Computed values

## amorphous InGaZnO_x (In/Ga/Zn molar ratio 1/2/1), H atom (neighbours Ga at 1.56 Å (which has 3 O), Zn at 2.21 Å (3 O); nearest O at 2.59 and 2.72 Å) at interstitial H (charge -1; as H on metal; nearest metals Ga at 1.6 Å, Zn at 2.2 Å, Zn at 2.6 Å, Ga at 3.1 Å and Ga at 3.2 Å)
LAK on r2SCAN geometries results
remark: such values missed their lab check, which had only other elements; a learned potential made the glass; usually not the lowest form at this charge; includes a lasting rearrangement of the glass
quadrupole coupling C_Q of ²H: 0.076 MHz
field-gradient asymmetry η: 0.16

## amorphous Ga-Zn oxide (Ga:Zn = 1:5), H atom (of a hydroxyl; nearest O at 0.993 and 1.83 Å; its O has Ga at 1.93 Å (which has 4 O), Zn at 2.13 Å (4 O), Zn at 2.19 Å (4 O)) at interstitial H (charge +1; as a hydroxyl; nearest metals Zn at 2.4 Å, Ga at 2.5 Å, Zn at 2.6 Å, Ga at 2.6 Å and Zn at 2.8 Å)
r2SCAN results
remark: such values missed their lab check, which had only other elements; a learned potential made the glass
quadrupole coupling C_Q of ²H: 0.216 MHz
field-gradient asymmetry η: 0.04